| crystal | system | theory | remark | result |
|---|---|---|---|---|
| amorphous Ga-Zn-O with Ga:Zn = 1:1 | O atom (bonded to 2 Ga and 2 Zn; to 2 Ga and 1 Zn without the defect; 2.53 Å from the defect) at an O vacancy (charge 0; the missing O was bonded to 2 Ga and 1 Zn; nearest metals Ga at 1.2 Å, Ga at 1.6 Å, Zn at 2.1 Å, Zn at 2.8 Å and Ga at 3.2 Å) | HSE06 on r²SCAN geometries | such values missed their lab check; a learned potential made the glass | ¹⁷O quadrupolar coupling constant C_Q 3.11 MHz |
| amorphous In-Ga-Zn oxide (In:Ga:Zn = 3:1:1) | O atom (bonded to 3 In at 2.07 to 2.15 Å), defect-free, quenched sample 6 | r²SCAN with semicore states | such values missed their lab check; a learned potential made the glass | ¹⁷O quadrupolar coupling constant C_Q 5.44 MHz |
| amorphous mixed oxide of indium, gallium and zinc in the atomic proportions 3:2:1 | O atom (neighbours Ga at 1.90 Å (which has 4 O), Ga at 1.94 Å (3 O), Zn at 2.09 Å (4 O), In at 2.12 Å (6 O); 2.84 Å from the defect) at an O vacancy holding one H (charge -1; as H on metal; the missing O was bonded to 1 In, 1 Ga and 1 Zn; nearest metals In at 1.7 Å, Ga at 1.8 Å, Ga at 2.7 Å, Ga at 3.1 Å and In at 3.7 Å) | HSE06 on r²SCAN geometries | such values missed their lab check; a learned potential made the glass; metals trap two of the electrons, and in HSE06 such forms are almost never as stable as charge +1; includes a lasting rearrangement of the glass; the sign means little, as η is near 1 | ¹⁷O quadrupolar coupling constant C_Q 2.23 MHz; asymmetry ηQ of the quadrupole coupling tensor 0.82 |
| amorphous Ga-Zn-O with Ga:Zn = 2:1 | O atom (bonded to 1 Ga and 2 Zn at 1.90 to 1.91 Å), defect-free quenched configuration #6 | r²SCAN with semicore states | such values missed their lab check; a learned potential made the glass | ¹⁷O quadrupolar coupling constant C_Q 5.62 MHz |
| amorphous mixed oxide of indium, gallium and zinc in the atomic proportions 1:2:1 | O atom (bonded to 3 Ga and 1 Zn at 1.87 to 2.28 Å), defect-free quenched configuration #7 | r²SCAN with semicore states | such values missed their lab check; a learned potential made the glass | ¹⁷O quadrupolar coupling constant C_Q 3.18 MHz |
| amorphous In-Zn-O with In:Zn = 2:1 | O atom (bonded to 1 In and 3 Zn; 3.43 Å from the defect) at interstitial H (charge -1; as H on metal; nearest metals In at 2.0 Å, In at 2.1 Å, In at 2.8 Å, In at 3.0 Å and Zn at 3.0 Å) | HSE06 on r²SCAN geometries | such values missed their lab check; a learned potential made the glass; usually not the lowest form at this charge; includes a lasting rearrangement of the glass | ¹⁷O quadrupolar coupling constant C_Q 2.60 MHz |
| amorphous Ga-Zn-O with Ga:Zn = 1:5 | O atom (bonded to 4 Zn; 3.35 Å from the defect) at an O vacancy (charge +2; the missing O was bonded to 1 Ga and 2 Zn; nearest metals Ga at 1.8 Å, Zn at 2.1 Å, Zn at 2.5 Å, Zn at 3.2 Å and Zn at 3.6 Å) | HSE06 on r²SCAN geometries | such values missed their lab check; a learned potential made the glass | ¹⁷O quadrupolar coupling constant C_Q 2.53 MHz |
| amorphous mixed oxide of indium, gallium and zinc in the atomic proportions 1:4:1 | O atom (bonded to 1 In and 2 Ga; 3.72 Å from the defect) at an O vacancy (charge 0; the missing O was bonded to 1 In and 3 Ga; nearest metals Ga at 1.5 Å, Ga at 2.0 Å, Ga at 2.4 Å, In at 2.5 Å and Ga at 3.2 Å) | HSE06 on r²SCAN geometries | such values missed their lab check; a learned potential made the glass | ¹⁷O quadrupolar coupling constant C_Q -6.33 MHz |
| amorphous mixed oxide of indium, gallium and zinc in the atomic proportions 2:1:2 | O atom (bonded to 1 In and 2 Ga at 1.83 to 2.18 Å), defect-free quenched configuration #5 | LAK on r²SCAN geometries | such values missed their lab check; a learned potential made the glass | ¹⁷O quadrupolar coupling constant C_Q 4.72 MHz |
| amorphous In-Ga oxide (In:Ga = 1:2) | O atom (bonded to 3 Ga at 1.84 to 1.91 Å), defect-free, quenched sample 5 | LAK on r²SCAN geometries | such values missed their lab check; a learned potential made the glass | ¹⁷O quadrupolar coupling constant C_Q 5.78 MHz |
| amorphous In-Ga-O with In:Ga = 1:5 | O atom (bonded to 1 In and 2 Ga; 3.26 Å from the defect) at interstitial H (charge -1; as a hydroxyl; nearest metals Ga at 2.4 Å, In at 2.6 Å, Ga at 2.7 Å, Ga at 2.9 Å and Ga at 2.9 Å) | DFT (r2SCAN) | such values missed their lab check; a learned potential made the glass; metals trap two of the electrons, and in HSE06 such forms are almost never as stable as charge +1 | ¹⁷O quadrupolar coupling constant C_Q 6.31 MHz; asymmetry ηQ of the quadrupole coupling tensor 0.69 |
| amorphous In-Zn-O with In:Zn = 5:1 | O atom (bonded to 1 In and 3 Zn; 2.87 Å from the defect) at an O vacancy holding two H (charge 0; as two H on metals; the missing O was bonded to 2 In and 1 Zn; nearest metals Zn at 1.9 Å, In at 2.2 Å, In at 2.4 Å, Zn at 3.2 Å and In at 3.4 Å) | DFT (r2SCAN) | such values missed their lab check; a learned potential made the glass; the structure isn't a minimum in HSE06; the sign means little, as η is near 1 | ¹⁷O quadrupolar coupling constant C_Q 2.48 MHz; asymmetry ηQ of the quadrupole coupling tensor 0.97 |
| amorphous mixed oxide of indium, gallium and zinc in the atomic proportions 10:1:1 | O atom (bonded to 2 In and 1 Zn; to 3 In and 1 Zn without the defect; 1.77 Å from the defect) at interstitial H (charge +1; as a hydroxyl; nearest metals Ga at 2.4 Å, In at 2.6 Å, In at 2.8 Å, In at 2.9 Å and Zn at 3.2 Å) | LAK on r²SCAN geometries | such values missed their lab check; a learned potential made the glass; includes a lasting rearrangement of the glass | ¹⁷O quadrupolar coupling constant C_Q 3.15 MHz |
| amorphous In-Zn-O with In:Zn = 1:5 | O atom (bonded to 4 Zn; 2.79 Å from the defect) at two interstitial H from a split H2 (charge 0; as one H on metal and a hydroxyl; the metals nearest to either H are Zn at 1.6 Å, Zn at 2.4 Å, Zn at 2.5 Å, In at 2.6 Å and In at 2.7 Å) | HSE06 on r²SCAN geometries | such values missed their lab check; a learned potential made the glass; includes a lasting rearrangement of the glass | ¹⁷O quadrupolar coupling constant C_Q -0.78 MHz |
| amorphous mixed oxide of indium, gallium and zinc in the atomic proportions 4:1:1 | O atom (bonded to 4 In; 3.57 Å from the defect) at an O vacancy (charge +2; the missing O was bonded to 3 In and 1 Ga; nearest metals Ga at 2.3 Å, In at 2.6 Å, In at 2.6 Å, In at 2.6 Å and Zn at 2.7 Å) | HSE06 on r²SCAN geometries | such values missed their lab check; a learned potential made the glass | ¹⁷O quadrupolar coupling constant C_Q 3.04 MHz |
| amorphous mixed oxide of indium, gallium and zinc in the atomic proportions 2:3:1 | O atom (bonded to 1 In, 2 Ga and 1 Zn; 3.95 Å from the defect) at interstitial H (charge -1; as a hydroxyl; nearest metals In at 2.6 Å, Ga at 2.8 Å, In at 2.9 Å, Ga at 3.0 Å and In at 3.1 Å) | DFT (r2SCAN) | such values missed their lab check; a learned potential made the glass; metals trap two of the electrons, and in HSE06 such forms are almost never as stable as charge +1; includes a lasting rearrangement of the glass | ¹⁷O quadrupolar coupling constant C_Q -1.85 MHz; asymmetry ηQ of the quadrupole coupling tensor 0.57 |